crystal & theory & remark & work of separation, W_sep [J/m^2] \\
\hline
(210) twin boundary in the monoclinic phase of HfO2 & DFT-r2SCAN & not checked against measurements; a lower structure may exist & 2.26 \\